Simulation summary

Crystal  Case  Method  Remark  Result
H-covered Si₀.₅Ge₀.₅(100) surface (2×1, 1 H on each dimer atom)  etch step (*GeH)(*Si)2SiH + Cl2(g) → (*Si)2SiHCl + *GeHCl (Cl2 breaking the Si-Ge dimer bond), silicon atom with starting bonds of 1.49 Å to hydrogen, 2.35 and 2.36 Å to silicon and 2.46 Å to germanium, losing the 2.46 Å bond, 1.22 nm² simulation cell  HSE06-D3(BJ)//r²SCAN+rVV10  not checked against measurements; one random arrangement of the alloy; the molecule's second half may instead land elsewhere or escape  ΔE_rxn from isolated reactants to product -3.23 eV
TS2 for aqueous cleavage of the Ge-Ge bond of GeH₂(GeH₃)-GeH₃ (germanium cluster model) by OH⁻  4 further explicit waters, etchant at 1 mol/L, direct path with no adduct; at this point: H transfer  B3LYP-D4/C-PCM  -  Ge–Ge distance to the leaving group 4.206 Å; magnitude of the unstable-mode frequency 1319 cm⁻¹